DFT results

Within HSE06, Hf2Ni2GaBi (P-4m2) (on the lattice of Hf2Pt2GaBi) is found to have a calculated band gap of 0.26 eV. Ti4N2O5 (I4cm) was studied in r2SCAN+D3(BJ)-ATM, where its volume equals 9.7 Å³/atom. Fe7Al (Fm-3m) (constrained to the Ni7Al lattice) was studied in GGA-PBEsol (remark: doubtful), where its calculated band gap equals 0.00 eV. Within GGA-PBEsol, Sn5C4O (Immm) is found to have a density of states within about 0.2 eV of the Fermi level of 0.136 states/eV per atom, a shear modulus (Hill average) of 92.23 GPa, a Young's modulus (Hill average) of 228.8 GPa, a Poisson's ratio (Hill average) of 0.240, a longitudinal speed of sound in a polycrystal of 5.825 km/s and a transverse speed of sound in a polycrystal of 3.405 km/s. Within PBEsol+DMFT, PbMnCdF6 (P312) is found to have a largest lasting moment of a d shell in the paramagnet of 4.913 μB and a largest instantaneous moment of a d shell of 4.921 μB. Within GAM, VRu4Ge3 (I4/mmm) is found to have a formation energy of -0.55 eV/atom. Mo2Co2Al (Immm) was studied in HSE06, where its lowest optical phonon at the zone centre (negative if imaginary) equals 60.93 cm⁻¹. Within GGA-PBEsol, Cd2Hg2SSe3 (P3m1) is found to have a bulk modulus of 53 GPa. Within GGA-PBEsol, Ni6CuGe (P-6m2) ([1-100] axis strained uniaxially by +1%) is found to have a mean transverse strain of -0.332 %. Within HSE06, Zr2TaVGe2 (Immm) is found to have a volume of 17.6 Å³/atom. Within HSE06, BaBi2PdO5 (P4/mbm) is found to have an onset of strong absorption (10 per μm) of 3.012 eV, a reflectance at 589 nm of 20.67 %, a refractive index at 589 nm of 2.668, an extinction coefficient at 589 nm of 0.000, a refractive index at 193 nm of 2.410 and an extinction coefficient at 193 nm of 1.698. Within PET-OMat-S (machine-learned potential), Pu2Au2In (P4/mbm) (remark: not the ground state; without LO-TO splitting) is found to have a highest zone-center phonon of 125 cm-1.